1. Nb2W2O11 in R-3m: PET-OMat-S+D3(BJ) (machine-learned potential) bulk modulus 45 GPa
2. Ba2TiSnO6 in P4/mmm: HSE06 bulk modulus 178 GPa
3. tetragonal O6Ta2Ti in P42/mnm: MACE-MPA-0 (machine-learned potential) bulk modulus 199 GPa
4. Hf2ZrIr9 in P4/mmm: HSE06 bulk modulus 306 GPa